Formula; Symmetry; Theory; Density of electronic states g(E) within roughly 0.2 eV on either side of the Fermi level [states/eV per atom]; Spin polarization around the Fermi energy [%]; Maximum spin magnetic moment on a single atom [μ_B]
Co3Pt2; P-3m1, No. 164; LDA; 1.618; -69.06; 1.852